Simulation summary

Compound	Case	Functional	Remark	Substitution energy [eV]
monoclinic strontium orthosilicate	In_Si defect, 1 in 4	optPBE-vdW	doubtful: it includes the strain energy of another functional's geometry	7.71